Calculated properties

barium indate (Ba2In2O5) [Pmm2] | DFT-HSE06 | high-frequency dielectric constant ε∞ 4.06 | n 2.01 | birefringence 0.119 | below-gap reflectance 0.113 | optical polarizability 18.2 Å³ per formula unit
langasite-type CNGS | DFT-HSE06 | high-frequency dielectric constant ε∞ 3.21 | n 1.79 | birefringence 0.074 | below-gap reflectance 0.080 | optical polarizability 28.6 Å³ per formula unit
Cu2O5Ru [P4mm] | r²SCAN+rVV10 and HSE06 | high-frequency dielectric constant ε∞ 3.26 | lattice contribution to the static dielectric constant 1.31 | n 1.81 | birefringence 0.327 | below-gap reflectance 0.082 | optical polarizability 14.4 Å³ per formula unit
Al4MgNiO8 [R3m] | r²SCAN+U and HSE06 | high-frequency dielectric constant ε∞ 3.12 | lattice contribution to the static dielectric constant 5.29 | n 1.77 | birefringence 0.030 | below-gap reflectance 0.077 | optical polarizability 13.0 Å³ per formula unit
AlCr3Se8Zn2 [R-3m] | r²SCAN and PBEsol+U | high-frequency dielectric constant ε∞ 10.9 | lattice contribution to the static dielectric constant 3.04 | n 3.30 | birefringence 0.064 | below-gap reflectance 0.286 | optical polarizability 53.7 Å³ per formula unit
CaMn4O15Si5 [P-1] | DFT-HSE06 | high-frequency dielectric constant ε∞ 2.95 | n 1.72 | birefringence 0.012 | below-gap reflectance 0.070 | optical polarizability 27.7 Å³ per formula unit; vs experiment: refractive index = 1.729 (rhodonite, at 589 nm, least principal value), size of the birefringence = 0.013 (rhodonite, single crystal)
Nb4O15Sr5 [P-3c1] | DFT-r2SCAN | high-frequency dielectric constant ε∞ 4.49 | lattice contribution to the static dielectric constant 60.0 | n 2.12 | birefringence 0.137 | below-gap reflectance 0.129 | optical polarizability 41.0 Å³ per formula unit
durangite (AlAsFNaO4) | DFT-r2SCAN | high-frequency dielectric constant ε∞ 2.67 | lattice contribution to the static dielectric constant 4.53 | n 1.63 | birefringence 0.034 | below-gap reflectance 0.058 | optical polarizability 7.55 Å³ per formula unit; vs experiment: refractive index = 1.673 (durangite, at 589 nm), size of the birefringence = 0.05 (durangite, single crystal, at 589 nm, approximate)
C4H4CuN3O3 [Pnma] | DFT-HSE06 | high-frequency dielectric constant ε∞ 3.45 | n 1.86 | birefringence 0.554 | below-gap reflectance 0.090 | optical polarizability 16.1 Å³ per formula unit
hafnium titanate (HfTiO4) [P1] | DFT-HSE06 | high-frequency dielectric constant ε∞ 4.90 | n 2.21 | birefringence 0.123 | below-gap reflectance 0.142 | optical polarizability 9.06 Å³ per formula unit; vs experiment: HfTiO4 (orthorhombic, Pbcn): refractive index = 2.2 (film, at 550 nm, annealed, XPS Hf:Ti 0.38:0.62)
FLaMo2O7 [P2/c] | DFT-r2SCAN | high-frequency dielectric constant ε∞ 3.52 | lattice contribution to the static dielectric constant 11.0 | n 1.88 | birefringence 0.256 | below-gap reflectance 0.093 | optical polarizability 19.7 Å³ per formula unit
Ruddlesden-Popper Ba3S7Zr2 [I4/mmm] | DFT-HSE06 | high-frequency dielectric constant ε∞ 6.58 | n 2.57 | birefringence 0.093 | below-gap reflectance 0.193 | optical polarizability 49.6 Å³ per formula unit
In8O8Pt [Fm-3m] | DFT-r2SCAN | high-frequency dielectric constant ε∞ 6.94 | lattice contribution to the static dielectric constant 7.46 | n 2.63 | birefringence 0.000 | below-gap reflectance 0.202 | optical polarizability 42.8 Å³ per formula unit
IrO6Sr2Zn [P-1] | DFT-HSE06 | high-frequency dielectric constant ε∞ 5.59 | n 2.36 | birefringence 0.020 | below-gap reflectance 0.164 | optical polarizability 17.8 Å³ per formula unit
AgIn2O6Sb [R3] | DFT-HSE06 | high-frequency dielectric constant ε∞ 4.15 | n 2.04 | birefringence 0.053 | below-gap reflectance 0.117 | optical polarizability 16.0 Å³ per formula unit
Rb3PS4 [Pnma] | r²SCAN and r²SCAN+rVV10 | high-frequency dielectric constant ε∞ 3.38 | lattice contribution to the static dielectric constant 3.63 | n 1.84 | birefringence 0.011 | below-gap reflectance 0.087 | optical polarizability 24.5 Å³ per formula unit